{"compound": "gaseous GeHMeCl2", "system": "name: dichloro(methyl)germane", "method": "ωB97M-V//ωB97X-D3(BJ)", "energy of the optimised cation relative to the vertically ionised molecule [eV]": -0.48}